When Nb2Se3 [P21/m] is calculated with r2SCAN, the distance from niobium to the closest atom in its first coordination shell is 2.515 Å and the longest Nb–neighbour distance in the first coordination sphere is 3.033 Å.